{"compound": "orthorhombic Al₄Pt₃MnY₂", "space_group": "C222", "system": "thallium incorporated on the aluminum sublattice (site 2 of 3), 1/12 substitution", "method": "r²SCAN+rVV10", "average DOS within approximately ±0.4 eV of the Fermi level [states/eV per atom]": 0.568, "near-EF spin polarization [%]": -3.45, "total spin magnetic moment of the cell [μB]": 10.09, "largest atomic spin magnetic moment [μB]": 3.762}
{"compound": "Y2GaSi2", "space_group": "P4/mbm", "system": "neutral Ga vacancy, 30-atom cell", "method": "HSEsol", "average DOS within approximately ±0.4 eV of the Fermi level [states/eV per atom]": 0.296}
{"compound": "monoclinic Pt₄Ta₄Si₃Ge", "space_group": "Pm", "method": "DFT (r2SCAN)", "average DOS within approximately ±0.4 eV of the Fermi level [states/eV per atom]": 0.462, "alloy formation enthalpy from the Pnma parent compounds TaPtSi and TaPtGe [meV per atom]": -4.025}
{"compound": "rhombohedral Pd₆Y₂Si", "space_group": "R3̄m", "method": "AM05", "average DOS within approximately ±0.4 eV of the Fermi level [states/eV per atom]": 0.378}
{"compound": "MgSc2In", "space_group": "Pmmm", "system": "neutral Mg interstitial, 32-atom cell", "method": "hybrid DFT (HSE06)", "average DOS within approximately ±0.4 eV of the Fermi level [states/eV per atom]": 0.553}
{"compound": "rhombohedral ZrScP₂", "space_group": "R3̄m", "system": "neutral scandium monovacancy, 52-site supercell", "method": "hybrid DFT (HSE06)", "average DOS within approximately ±0.4 eV of the Fermi level [states/eV per atom]": 0.263}
{"compound": "1T-titanium diselenide", "system": "rhenium incorporated on the titanium sublattice, x_Re = 25%", "method": "r²SCAN+rVV10", "average DOS within approximately ±0.4 eV of the Fermi level [states/eV per atom]": 0.521}
{"compound": "monoclinic Ga₃In₃N₄As₂", "space_group": "Cm", "system": "neutral indium monovacancy (next to 1 As and 3 N), 36-site supercell", "method": "DFT (PBEsol)", "average DOS within approximately ±0.4 eV of the Fermi level [states/eV per atom]": 0.121}
{"compound": "MgAgZn2Se4", "space_group": "I-42m", "method": "rev-vdW-DF2", "average DOS within approximately ±0.4 eV of the Fermi level [states/eV per atom]": 0.507}
{"compound": "orthorhombic Al₆Co₅Ir", "space_group": "Cmmm", "method": "vdW-DF-cx", "average DOS within approximately ±0.4 eV of the Fermi level [states/eV per atom]": 0.454}
{"compound": "Zr4PtGa3", "space_group": "P4/mmm", "method": "vdW-DF2", "average DOS within approximately ±0.4 eV of the Fermi level [states/eV per atom]": 0.676}
{"compound": "tetragonal Ga₂AuRh₂MnTi₂", "space_group": "P4̄m2", "method": "DFT (r2SCAN)", "average DOS within approximately ±0.4 eV of the Fermi level [states/eV per atom]": 0.404}